Ni-decorated Σ9 (114)[1$\bar{1}$0] symmetric tilt grain boundary in bcc Mo, solute coverage 1.19 atoms/nm² / RPBE (remark: the same calculation in r2SCAN missed its lab check) / lowest segregation energy E$_{seg}$,min with respect to the most stable solute site in bulk Mo (negative if bound) -1.28 eV